We ran r2SCAN (VASP, relaxed, k points: 6) on sample 4 of Si₀.₅Ge₀.₅ contacted by amorphous Ti₀.₃₃(Si,Ge)0.67 with the Si atom at site 1 of plane 5 (adjacent to 1 Ge and 3 Si) replaced by Se and found that its energy of segregation from the bulk is -0.254 eV, its change in electron barrier height (ΔΦ_B,n) is -0.562 eV and its ΔV on dopant incorporation is 5.01 Å³. When In in a void of the film (site 1, with 3 Ti, 5 Ge and 4 Si as neighbours) at a contact of amorphous Ti0.33(Si,Ge)0.67 on Si0.5Ge0.5, sample 2 is calculated with PET-MAD (a learned potential, unrelaxed), the energy of segregation from the bulk is 0.275 eV. We ran PET-MAD (a learned potential, unrelaxed) on an amorphous Ti₀.₅₀Si₀.₅₀ contact on Si (sample 17) with S in place of the Si atom at site 9 in the film (adjacent to 6 Ti and 3 Si) and found that its energy of segregation from the bulk is -0.901 eV. We ran PET-MAD (a learned potential, unrelaxed) on the tin dopant replacing silicon at site 1 of atomic plane 3 (coordinated by 4 Si) at the interface between silicon and amorphous Ti₀.₅₀Si₀.₅₀, sample 3 and found that its energy of segregation from the bulk is 0.0604 eV.